ordered ZnSn0.5Si0.5P2 (I-4, No. 82) was studied in G0W0 from r2SCAN, where its G0W0 Fermi surface complexity factor for electrons equals 0.9, its electron effective mass m* from single-shot GW along the axis of smallest mass equals 0.42 mₑ, its electron effective mass m* from one-shot GW along the axis of largest mass equals 0.67 mₑ, its assured Nv*K* for electrons from one-shot GW equals 0.9 and its assured electron density-of-states effective mass (G0W0) equals 0.53 mₑ.
Within DD-RSH-CAM with spin-orbit coupling, AlSiSe3 (P-31m, No. 162) is found to have an offset of the lowest direct gap above the band gap calculated with DD-RSH-CAM of 0.36 eV.
orthorhombic BiTaO4 was studied in r2SCAN with independent particles and HSE06's gap, where absorption reaches 1 per μm (remark: 0.31 eV above the gap), where its photon energy at which the absorption coefficient reaches 1 μm⁻¹ equals 4.77 eV.
Within r2SCAN, LiInW2O8 (C2/c, No. 15) is found to have an E_f of -2.29 eV/atom.